Computed values

Within HSE06+SOC, In for Ge in plane 1 (site 3, with 1 Ti, 2 Ge and 1 Si as neighbours) at a contact of amorphous Ti0.33(Si,Ge)0.67 on Si0.5Ge0.5, sample 2 is found to have an impurity segregation energy from the bulk of -0.94 eV and a change in electron Schottky barrier height of 0.094 eV. P for Si in plane 2 (site 1, with 4 Si as neighbours) at a contact of amorphous Ti0.50(Si,Ge)0.50 on Si0.5Ge0.5, sample 3 was studied in r2SCAN (our DFT code, on VASP's structure, k points: 4), where its impurity segregation energy from the bulk equals -0.98 eV and its change in electron Schottky barrier height equals -0.188 eV. B-doped a-Ti0.50Si0.50/Si contact sample 13 (dopant on Si site 1, layer 1, coordination: 2 Ti + 3 Si) was studied in HSE06+SOC, where its impurity segregation energy from the bulk equals -0.36 eV and its change in electron Schottky barrier height equals 0.056 eV. a substitutional boron impurity at the a-Ti0.62(Si,Ge)0.38-on-Si0.5Ge0.5 contact (sample 1, atomic plane 3, Si site 1, first shell of 2 Ge and 2 Si) was studied in HSE06+SOC, where its impurity segregation energy from the bulk equals -0.33 eV and its change in electron Schottky barrier height equals 0.471 eV.